Computed values

Task: estimate the DFT-HSE06 result for the ZnCdSSe (100) surface in #31 (d_slab = 14.2 Å).
Answer: avg. NN distance rNN 2.397 Å, film thickness (nucleus to nucleus) 12.60 Å and separation of the closest pair of atoms 2.254 Å

Q: What does DFT-r2SCAN give for the ordered Zr2.5Ti0.5Zn2 (110) surface in #123 (d_slab = 9.2 Å)?
A: The avg. NN distance rNN is 2.818 Å, the film thickness (nucleus to nucleus) is 7.075 Å and the separation of the closest pair of atoms is 2.746 Å.